DFT results

With r2SCAN on HSE06 geometries, we obtain for the indium-lutetium pair (InHf–LuHf) in monoclinic hafnia in P2₁/c, no. 14 (charge -1, spin 1/2, about C1 symmetry, nucleus: O with 2 Hf at 2.01 to 2.03 Å and 1 Lu at 2.25 Å, 2.79 Å from the atom with the most spin) (remark: this charge is never the stable one) a CQ(¹⁷O) of 1.19 MHz and an integrated spin magnetization in the atom's Voronoi volume of 0.041 electrons.